Computed values

According to DFT-PBEsol, a (010)-oriented surface of LaCo2Zn5 (Immm, orthorhombic) (thickness t = 7.2 Å) has a surface energy of 1.35 J m⁻².
At the DFT-r2SCAN level, Cs3K2AgBi2 (C2/m, monoclinic) shows an average volume per atom of 43.9 Å3/atom.